Compound; Space group; System; Theory; Remark; A_iso(⁵⁹Co) [MHz]; ⁵⁹Co dipolar hyperfine term A_dip (A_∥ = A_iso + 2A_dip) [MHz]
hexagonal La2O3; P-3m1; Co on La's site, charge +1, spin 5/2, about C3v symmetry, nucleus: Co with 4 O at 1.79 to 1.84 Å, part of the defect and with the most spin; PBEsol on HSE06 geometries; "transition-metal guests' couplings missed their lab check; the orbital term is left out, and may be large"; -86.8; -2.48
HfZrO4; Pc; Co atom occupying a Hf lattice site (CoHf), polar orthorhombic phase, Hf and Zr in alternate (001) planes, charge 0, spin 5/2, about C1 symmetry, nucleus: Co with 6 O at 1.96 to 2.09 Å, part of the defect and with the most spin; DD-PBE0 on HSE06 geometries; "transition-metal guests' couplings missed their lab check; a lower, rearranged state exists; the orbital term is left out, and may be large"; -140; 34.2
antiferrodistortive SrTiO3; -; Co atom occupying a Ti lattice site (CoTi), charge -1, spin 2, about C1 symmetry, nucleus: Co with 6 O at 1.85 to 2.03 Å, part of the defect and with the most spin; PBEsol on HSE06 geometries; "transition-metal guests' couplings missed their lab check; the ground state is unsure; some of the distortion may be the host's own; the orbital term is left out, and may be large"; -121; 38.6
Si; -; Zn-Co pair (Zn_{Si}–Co_{i}), charge 0, spin 1/2, about Cs symmetry, nucleus: Co with 1 Zn at 2.40 Å and 9 Si at 2.46 to 2.84 Å, part of the defect and with the most spin; r2SCAN on HSE06 geometries; "transition-metal guests' couplings missed their lab check; the ground state is unsure; may be spin-contaminated; the orbital term is left out, and may be large; in a test radical the isotropic part was over 25% off the all-electron value"; -143; -23.7
Ge; -; Co interstitial defect (Co_{i}), at the measured lattice, charge +1, spin 1, about Td symmetry, nucleus: Co with 10 Ge at 2.52 to 2.85 Å, part of the defect and with the most spin; HSE; "transition-metal guests' couplings missed their lab check; the orbital term is left out, and may be large"; -117; 0.00